Formula; Space group; Functional; V/N [Å³/atom]
LuCu7O12; Im-3; PBEsol; 9
NiPtCu6; P4/mmm; EAM (force field); 12